{"compound": "AlTa₂C", "space_group": "P6₃/mmc", "system": "vacancy-mediated migration of sodium, on the Al sublattice, in a pair with one Al vacancy", "method": "DFT (r2SCAN)", "local magnetic moment on Na in the most stable configuration [μ_B]": 0, "defect relaxation volume in the ground state [Å^3]": 5.5, "closest Na-Ta contact in the lowest-energy structure [Å]": 2.90, "closest Na-Al contact in the lowest-energy structure [Å]": 3.05}
{"compound": "bare Ir(111)", "system": "surface Ir atom (bonded to H and 9 Ir; 0.1 Å above the adsorbate-free surface's top heavy atom) beside the adsorbed product of the step OH* → O* + H* (earlier: OH is adsorbed alone), coverage 0.98 per nm²", "method": "PBEsol ΔSCF on r²SCAN+rVV10 geometries", "remark": "the product may have lower forms", "E_B(Ir 4f7/2) (E_F = 0, calibrated to one experimental line) [eV]": 60.47, "Ir 4f7/2 CLS relative to the substrate component [eV]": -0.34}
{"compound": "Ti(OiPr)4 adsorbed on a free monolayer of WS2", "system": "coverage 0.72 per nm², intact", "method": "HSE06-D3//r²SCAN+rVV10", "remark": "not checked against measurements", "adsorption energy E_ads (negative = exothermic) [eV]": -1.48}
{"compound": "NH₃(ads) → NH₂(ads) + H(ads) on Rh(211) at a CH₂CHCH₂ precoverage of 2.8 nm⁻²", "system": "1.07 nm² surface supercell", "method": "harmonic transition-state theory on RPBE//rev-vdW-DF2", "lg(k_fwd/s⁻¹) at 200 °C": 0.2, "lg(k_fwd/s⁻¹) at 300 °C": 2.4, "lg(k_fwd/s⁻¹) at 400 °C": 4.0, "log10 of the backward rate constant in site⁻¹ s⁻¹ at 300 °C and unit coverages": 3.5, "log10(reaction probability per collision from the gas) at 300 °C, site blocking by the layer ignored": -12.3}
{"compound": "HCOOH* → CHOH* + O* on Ru(0001) at a MeCp precoverage of 1.9 nm⁻²", "system": "1.59 nm² surface supercell", "method": "rev-vdW-DF2", "remark": "this method missed its lab check on clean surfaces' barriers; the clean surface's cell may differ in width", "change in transition-state energy from the clean surface, with both energies relative to the gas [eV]": 0.16}
{"compound": "amorphous In-Ga oxide (In:Ga = 1:5)", "system": "O atom (bonded to 1 In and 2 Ga; 3.34 Å from the defect) at interstitial H (charge +1; as a hydroxyl; nearest metals Ga at 2.3 Å, In at 2.4 Å, Ga at 2.5 Å, In at 2.7 Å and Ga at 2.8 Å)", "method": "DFT (r2SCAN)", "remark": "such values missed their lab check; a learned potential made the glass", "NQCC C_Q for ¹⁷O [MHz]": 3.91, "η (EFG)": 0.09}
{"compound": "gas-phase reaction MoO₂(OH)Cl + H₂O → MoO₂(OH)₂ + HCl", "method": "PW6B95-D3(BJ)//ωB97X-D3(BJ)", "remark": "the same calculation in ωB97M-V missed its lab check on transition metals' reaction enthalpies", "enthalpy of reaction at 298 K [kJ mol⁻¹]": 26.8}
{"compound": "interstitial O near the interface of amorphous Al2O3 on amorphous SiO2", "system": "0.1 Å into the amorphous SiO2 from interface 2, bonded to 1 Al + 1 O at charge +1, bonded to 3 Al at charge -2, Fermi level at the VBM of amorphous Al2O3, against O2 molecules", "method": "DFT (r2SCAN)", "remark": "one site in one model; not converged with the cell's size; not checked against measurements", "defect formation energy E_f for q = +1 [eV]": 1.64}
{"compound": "cadmium(II) telluride", "system": "germanium dopant on a cadmium site (Ge(Cd)), net spin moment: 1 μB for charge +1, 0 μB for charge 0", "lab value": "CdTe (F-43m): defect level below the conduction band = 0.95 eV (for Ge, deep donor, Cd site)", "method": "HISS", "remark": "this method missed its lab check", "E(+1/0) - E_VBM [eV]": 0.86, "E_CBM - E(+1/0) [eV]": 0.99}
{"compound": "a free-standing (110) film of 6 cation layers cut from rutile (P42/mnm) SnO2", "system": "2×1 cell, bare, doped with 2 Al for Sn and 1 O vacancy per 43 Å² cell, dopants in the second cation layer", "method": "r²SCAN on r²SCAN+rVV10 geometries", "remark": "the same calculation in r2SCAN+rVV10 missed its lab check", "E_seg (referenced to the film center, negative if favorable) [eV per Al]": 0.103}
{"compound": "interstitial Ni in amorphous Si₄O₅N₂", "system": "defect charge 0, ensemble average over cells", "method": "HSE06 on r²SCAN geometries", "remark": "not checked against measurements; a learned potential made the glass; a saddle is unconfirmed", "migration energy barrier to a distance of 10 Å, referenced to the lowest site [eV]": 2.63}
{"compound": "bare (110) surface of GaAs", "system": "band of the torsion of CH3 bonded to N (one mode per cell) at the reacting site after the step SiMe3(NMe2) → SiMe3* + NMe2*, 1.4 nm² supercell", "method": "rev-vdW-DF2", "remark": "not checked against measurements; the product may have lower forms", "surface-normal component of the infrared intensity per cell [km/mol]": 0.4}
{"compound": "Co₂(CO)₈/SiH₄/H₂ thermal ALD of CoSi₂ (dosed in that order) on Co/Si-terminated CoSi₂(110)", "system": "doses: 10 Pa for 2 s then 100 Pa for 10 s then 100 Pa for 10 s, with 5 s purges", "method": "a mean-field microkinetic model on rev-vdW-DF2 (worse than guessing on published processes)", "remark": "this model missed its lab check; growth from the precursor alone may be false; the model has no sink for the precursor's carbon, so any that stays limits growth; self-limited growth, with solid SiO2 favoured; the amount may depend on the film's assumed reach", "net GPC (Co, 100 °C) [atoms/nm²]": 28, "net GPC (Si, 100 °C) [atoms/nm²]": 56}
{"compound": "clean In₀.₅Ga₀.₅As(110) slab", "system": "C atom (in CH3; bonded to 3 H, and to Ga of the surface) of reacted GaMe3 (split into C2H6Ga (on As) and CH3 (on Ga)), surface coverage 0.69 nm⁻²", "method": "r²SCAN ΔSCF on r²SCAN+rVV10 geometries", "remark": "its lab check passed, but had no case like this; the alloy is an ordered stand-in; other products may be lower", "C 1s core-level binding energy (CLBE, from the surface's pre-adsorption vacuum level, aligned to one measured peak) [eV]": 287.94}
{"compound": "Si2N2O", "space_group": "Cmc21", "system": "C on N's site next to C on N's site, charge -1, spin 1/2, about C1 symmetry, nucleus: Si with 1 O at 1.64 Å, 1 N at 1.75 Å and 2 C at 1.75 to 1.80 Å, 1.8 Å from the atom with the most spin", "method": "DD-PBE0 on HSE06 geometries", "remark": "the isotropic part lacks core polarization", "isotropic ²⁹Si hyperfine parameter A_iso [MHz]": 37.6, "²⁹Si anisotropic hyperfine parameter b (with A∥ = a + 2b) [MHz]": -0.63}
{"compound": "anatase-structured TiO₂–HfO₂ ordered as a (001) superlattice", "system": "stacking 2/1, fully relaxed, space group C2/c, a ≤ b along ideal anatase axes, single-domain state at 0 K, cell shape and size fixed", "method": "DFT (LDA)", "remark": "the same calculation in r2SCAN+rVV10 missed its lab check", "directionally averaged static relative permittivity ε_r": 40.7, "cross-plane static dielectric constant κ": 20.0, "static κ along the a axis": 51.0, "b-axis static dielectric constant": 51.0, "static dielectric constant along c": 20.1}
{"compound": "wurtzite AlN", "space_group": "P63mc", "system": "C on N's site next to Y on Al's site, charge +3, C1 symmetry", "method": "RPBE at r²SCAN's lattice", "remark": "the structure may be metastable in r2SCAN", "carbon–nitrogen bond distance in the defect center [Å]": 1.411}
{"compound": "the reaction Sc(acac)3(g) + SiH2Cl2(g) → ScSi(s) + 9/4 CH3C(O)CHCCH2(g) + 15/4 CO(g) + 15/4 H2(g) + 2 HCl(g)", "system": "acac: acetylacetonate", "method": "optB88-vdW//rev-vdW-DF2", "remark": "this method missed its lab check, putting depositions too far uphill", "electronic reaction energy ΔE_r [eV]": 16.34, "thermodynamic driving force as ΔG of reaction at 200 °C, each gas at 1 bar [eV]": 8.07, "thermodynamic driving force as ΔG of reaction at 300 °C, each gas at 1 bar [eV]": 6.61, "thermodynamic driving force as ΔG of reaction at 400 °C, each gas at 1 bar [eV]": 5.15}
{"compound": "Si₃N₄ (amorphous, surface NH₂: 4.3 nm⁻², surface NH: 4.3 nm⁻²)", "system": "etch step (*N)3Si(NH2) + HF(g) + NH3(g) → (*N)2SiF(NH2) + *NH + NH3(g) (HF breaking the Si-N back bond, with NH3 as the proton's relay), initial d(Si-N) = 1.73, 1.73, 1.79, 1.79 Å at the reacting Si, 1.79 Å bond broken, cell area 1.16 nm²", "method": "RPBE//r²SCAN+rVV10", "remark": "not checked against measurements; a better way to the gas may need less; its edge-sharing tetrahedra may be unusually reactive; one patch of a glass that a learned potential made; one site of one small amorphous model; other bonds change too; the product has a lower form; the surface is metastable, as it has a lower form", "energy required to desorb the volatile reaction product [eV]": -0.06}
{"compound": "alpha-cristobalite SiO₂ (101) surface carrying 4.9 × 10¹⁴ single silanols/cm²", "system": "band of the bend of OH bonded to Si (mixed with the Si-O stretch of OH bonded to Si; motion of the slab's own bonds; 2 modes per cell) at the reacting site before the step O-H* + SiMe3(NEt2) → O-SiMe2(NEt2)* + CH4, 1.6 nm² supercell", "method": "rev-vdW-DF2", "remark": "such values missed their lab check in r2SCAN+rVV10", "intensity-weighted mean harmonic frequency [cm⁻¹]": 976}
{"compound": "gaseous Ge(hmds)(OH)", "system": "name: (bis(trimethylsilyl)amido)(hydroxo)germanium", "method": "ωB97X-D3(BJ)", "vibrational zero-point energy [eV]": 6.668}
{"compound": "non-crystalline In–Ga–Zn oxide with [In]:[Ga]:[Zn] = 4:1:1", "system": "O atom (bonded to 1 In and 2 Ga; 2.95 Å from the defect) at an O vacancy with one H 3.2 Å away (charge -1; as H on metal; the missing O was bonded to 2 In, 1 Ga and 1 Zn; the metals nearest to the vacant site are Ga at 1.5 Å, In at 1.9 Å, In at 2.1 Å, Ga at 3.7 Å and In at 3.8 Å)", "method": "HSE06 on r²SCAN geometries", "remark": "such values missed their lab check; a learned potential made the glass; it may ionize in a larger cell; metals trap two of the electrons, and in HSE06 such forms are almost never as stable as charge +1; includes a lasting rearrangement of the glass", "NQCC C_Q for ¹⁷O [MHz]": 5.37}
{"compound": "bare bixbyite In2O3(111)", "system": "reaction In(OiPr)* + iPrOH(g) → In(OiPr)2* + H* (on O) at a top In atom (originally bonded to 5 O), 1.78 nm² cell", "method": "rev-vdW-DF2//r²SCAN+rVV10", "remark": "not checked against measurements; a state may be metastable", "ΔE of ligand uptake [eV]": -0.79}
{"compound": "Zn at the [001] Σ13 (510) symmetric tilt grain boundary in fcc Cu", "system": "one segregated atom for every 0.98 nm² of boundary", "method": "RPBE", "remark": "only its sign in r2SCAN was checked against measurements", "change in ideal work of separation per segregant atom, Rice-Wang thermodynamic model, segregant at its most favourable site on either fracture surface (negative if embrittling) [eV]": -0.08}